Calculated properties

formula  space group  theory  remark  result
SrFeBP2O8(OH)2  No. 15  r2SCAN+U  -  net magnetic moment 0.00 μB/atom
Rb3ScCr2S6  No. 12  r2SCAN shifted to the HSE06 gap  -  refractive index at long wavelengths 2.38; electronic permittivity 5.66; refractive index at 589 nm 2.56; birefringence at long wavelengths 0.187; birefringence at 589 nm 0.276; Abbe number 8.0
La3ScSn12  No. 123  r²SCAN  metallic, and in good metals electrons carry most of the heat  bulk over shear modulus 2.62; longitudinal sound speed 3.53 km/s; transverse sound speed 1.78 km/s; mean sound speed 1.99 km/s; Debye temperature 198 K; minimum lattice thermal conductivity 0.44 W/(m K)
Cs3LaNd2Se6  C2/m  HSE06  4f levels left out  calculated least direct gap 2.98 eV
CaPt4Au  No. 216  r²SCAN  -  nearest neighbours (Pt–Pt) 2.66 Å; nearest neighbours (Ca–Pt) 3.12 Å; nearest neighbours (Pt–Au) 3.12 Å
Ba8ZnGe2  C2/m  r²SCAN  metallic, and in good metals electrons carry most of the heat  bulk over shear modulus 1.58; longitudinal sound speed 2.48 km/s; transverse sound speed 1.46 km/s; mean sound speed 1.61 km/s; Debye temperature 137 K; minimum lattice thermal conductivity 0.24 W/(m K)
Zr6MnSn2  No. 189  r²SCAN  -  sizes of spin moments (with spin-orbit coupling, Mn) 2.92 μB; net spin moment (with spin-orbit coupling) 2.71 μB per formula unit
CaAs  No. 194  r2SCAN+rVV10  -  mean Bader charge (Ca) 1.41 e; mean Bader charge (As) -1.41 e
TmNiSn  Pnma  r²SCAN  -  states at the Fermi level per eV per atom of its element (Tm 5d) 0.52; states at the Fermi level per eV per atom of its element (Ni 3d) 0.46; states at the Fermi level per eV per atom of its element (Sn 5s) 0.020; states at the Fermi level per eV per atom of its element (Sn 5p) 0.35
MnPaSe3  Cmcm  r²SCAN  -  hole mass (along a) 0.93 m_e; hole mass (along b) 2.2 m_e; hole mass (along c) 11 m_e
Au5Sb  No. 12  r²SCAN  -  reflectance (450 nm) 61 %; reflectance (550 nm) 68 %; reflectance (633 nm) 69 %; reflectance (650 nm) 69 %
La21Mn8C12Bi7  No. 225  r²SCAN  -  absorption of a small sphere in water (400 to 700 nm) 14 μm²/μm³; absorption of a small sphere in water (700 to 1350 nm) 6.0 μm²/μm³
LaNi9In2  No. 127  r²SCAN  -  bulk modulus 147 GPa
Nd2Br5  No. 11  r2SCAN+rVV10  -  formation energy -2.11 eV/atom
Mn2(SO3)(OH)2  Pnma  HSE06  -  calculated least direct gap 5.10 eV
C22H20F12HgN4P2  P-1  r2SCAN+rVV10  -  nearest neighbours (H–C) 1.08 Å; nearest neighbours (N–C) 1.35 Å; nearest neighbours (C–C) 1.36 Å; nearest neighbours (P–F) 1.61 Å; nearest neighbours (Hg–C) 2.08 Å